Within r²SCAN molecular dynamics, the recoil ejection of Si(OH) from the surface of Si0.5Ge0.5(100), with OH on each dimer's Si and H on its Ge, on alternate sides of the row (kick along the outward normal to the group Si(OH) as a whole, which has 2 Si-Ge and 1 Si-Si bonds to the surface and whose Si lies 2.13 Å below the highest atom, 1.22 nm² cell at 0 K, one trajectory after a recoil of 8.098 eV) is found to have an increase in potential energy at t = 103.3 fs of 6.08 eV and an increase in potential energy at t = 128.52 fs of 6.26 eV. The recoil ejection of F from the surface of hydroxylated monoclinic HfO2(001), with 7.6 bridging OH per nm², then modified (added HF: 0.9 per nm²) (T = 0 K, cell area A = 1.06 nm², E_recoil = 8.409 eV, outward and ⊥ surface, F bound to 1 surface Hf, height −0.08 Å relative to the topmost atom, single trajectory) was studied in r²SCAN molecular dynamics (remark: the fragment may still share charge with the slab where its flight was stopped), where its increase in potential energy at t = 50.67 fs equals 5.09 eV. One impact of a neutral 15 eV Ar atom on single WSe₂ sheet (incident normally, aimed 0.1 Å from the top W atom, path 1.84 Å from an outermost Se and 1.87 Å from another outermost Se, slab at 0 K, depth is distance below the host's highest atom, negative above it) was studied in r²SCAN molecular dynamics (remark: one trajectory, not a mean), where its increase in potential energy at t = 65 fs equals 8.11 eV, its increase in potential energy at t = 79.5 fs equals 7.16 eV, its increase in potential energy at t = 92.7 fs equals 6.09 eV, its increase in potential energy at t = 105.7 fs equals 5.79 eV, its increase in potential energy at t = 147.4 fs equals 4.47 eV and its increase in potential energy at t = 229.8 fs equals 5.27 eV. Within r²SCAN molecular dynamics, one impact of a neutral 25 eV Ar atom on Si(111), with one H on each top Si atom, after 5.2 exchanges per nm² of H for Cl (incident along the normal, on a line that passes 1.16 Å from Cl 2.0 Å above the top and 1.16 Å from Si 0.1 Å below the top, slab at 0 K, depths below the host's highest atom, negative above it) (remark: one trajectory, not a mean) is found to have an increase in potential energy at t = 34.8 fs of 3.90 eV, an increase in potential energy at t = 43.3 fs of 3.52 eV, an increase in potential energy at t = 79.4 fs of 13.10 eV, an increase in potential energy at t = 141 fs of 12.63 eV, an increase in potential energy at t = 231.5 fs of 12.28 eV and an increase in potential energy at t = 293.9 fs of 10.78 eV. One impact of a neutral 25 eV Ar atom on β-Si₃N₄(0001) carrying 6.0 nm⁻² F and 6.0 nm⁻² NH (incident at 90° to the surface plane, undeflected path 0.15 Å from H and 0.52 Å from N, respectively 0.7 Å above and 0.2 Å below the highest host atom, depth positive below that atom, target temperature 0 K) was studied in r²SCAN molecular dynamics (remark: one trajectory, not a mean), where its increase in potential energy at t = 1.2 fs equals -0.03 eV, its increase in potential energy at t = 7.1 fs equals 0.04 eV, its increase in potential energy at t = 13 fs equals 0.99 eV, its increase in potential energy at t = 19 fs equals 4.97 eV, its increase in potential energy at t = 26.7 fs equals 11.44 eV and its increase in potential energy at t = 27.6 fs equals 11.66 eV. Within r²SCAN molecular dynamics, the recoil ejection of Br from the surface of rearranged amorphous Al₂O₃ with OH, then modified by replacing OH with Br (0.9 per nm²) (T = 0 K, cell area A = 1.11 nm², E_recoil = 6.992 eV, outward and ⊥ surface, Br bound to 1 surface Al, height −0.55 Å relative to the topmost atom, single trajectory) (remark: the fragment may still share charge with the slab where its flight was stopped; a learned potential made the glass) is found to have an increase in potential energy at t = 13.3 fs of 0.64 eV, an increase in potential energy at t = 26.8 fs of 1.55 eV, an increase in potential energy at t = 40.3 fs of 2.36 eV, an increase in potential energy at t = 56.8 fs of 3.12 eV, an increase in potential energy at t = 73.3 fs of 3.64 eV and an increase in potential energy at t = 92.8 fs of 4.02 eV. Within r²SCAN molecular dynamics, the recoil ejection of GeH from the surface of dimerized Ge(100) (2×1) with a single H chemisorbed on every dimer atom (recoil: 8.04 eV to whole GeH, direction: outward normal, Ge-Ge bonds to surface: 3, depth of group's Ge below highest atom: 1.45 Å, cell: 1.28 nm², temperature: 0 K, one trajectory) is found to have an increase in potential energy at t = 121.57 fs of 5.64 eV, an increase in potential energy at t = 149.39 fs of 5.95 eV and an increase in potential energy at t = 181.88 fs of 6.22 eV. The recoil ejection of MoH from the surface of pristine Mo(110) after an uptake of 7.2 H atoms nm⁻² (single trajectory, E_recoil = 8.089 eV, whole-group kick of MoH (shared ligands counted) outward along the normal, 10 Mo-Mo + 1 Mo-H + 2 H-Mo anchoring bonds, Mo depth 1.11 Å below the highest atom, 0.84 nm² cell at 0 K) was studied in r²SCAN molecular dynamics, where its increase in potential energy at t = 145.93 fs equals 7.18 eV and its increase in potential energy at t = 196.18 fs equals 7.33 eV. Within r²SCAN molecular dynamics, the recoil ejection of TiCl2 from the surface of initially bare TiN(100), with N replaced by 3 Cl at 2.8 per nm² (11.29 eV outward normal kick, whole TiCl₂ moiety with shared ligands, anchored by 3 Ti-N and 5 Cl-Ti bonds, Ti 2.69 Å below the highest atom, 0.71 nm² cell, 0 K, 1 trajectory) is found to have an increase in potential energy at t = 133.52 fs of 6.68 eV, an increase in potential energy at t = 161.01 fs of 6.53 eV, an increase in potential energy at t = 191.89 fs of 6.70 eV, an increase in potential energy at t = 227.66 fs of 7.04 eV, an increase in potential energy at t = 269.77 fs of 6.90 eV and an increase in potential energy at t = 320.02 fs of 6.91 eV. One impact of a neutral 25 eV Ar atom on tetragonal α-cristobalite SiO₂(101) with single silanols (4.9 per square nanometre) and 4.9 added HCl per square nanometre (normal incidence (θ = 0°), target point 0.1 Å from the highest Si atom, passing 1.42 Å from Cl 2.3 Å above the top and 0.07 Å from H 0.8 Å above the top, slab held at 0 K, depth below the uppermost host atom (negative values above it)) was studied in r²SCAN molecular dynamics (remark: the total energy wasn't well conserved; one trajectory, not a mean), where its increase in potential energy at t = 1.2 fs equals 0.00 eV, its increase in potential energy at t = 7.1 fs equals 0.09 eV, its increase in potential energy at t = 13 fs equals 0.81 eV, its increase in potential energy at t = 19 fs equals 3.51 eV, its increase in potential energy at t = 24 fs equals 5.75 eV and its increase in potential energy at t = 26.7 fs equals 5.29 eV. One impact of a neutral 50 eV Ar atom on free-standing SLG (normal impact on a slab at 0 K, aimed 0.1 Å off center in the widest gap between top atoms, with top C atoms 1.32 and 1.36 Å off the incident axis, signed depth from the topmost host atom, negative outward) was studied in r²SCAN molecular dynamics (remark: one trajectory, not a mean), where its increase in potential energy at t = 41.2 fs equals 29.41 eV, its increase in potential energy at t = 81.8 fs equals 30.54 eV, its increase in potential energy at t = 115.4 fs equals 27.31 eV, its increase in potential energy at t = 137.8 fs equals 19.49 eV, its increase in potential energy at t = 158.7 fs equals 20.19 eV and its increase in potential energy at t = 178.9 fs equals 25.66 eV. The recoil ejection of Al from the surface of uncovered Al(110) substrate (out-of-plane outward kick to Al, recoil energy 5.462 eV, surface bonds 11 Al-Al, 1.28 Å below the highest atom, 0.90 nm² cell, T 0 K, one MD run) was studied in r²SCAN molecular dynamics, where its increase in potential energy at t = 65.33 fs equals 2.30 eV, its increase in potential energy at t = 75.57 fs equals 2.79 eV, its increase in potential energy at t = 89.58 fs equals 3.44 eV, its increase in potential energy at t = 106.39 fs equals 4.00 eV and its increase in potential energy at t = 123.64 fs equals 4.32 eV.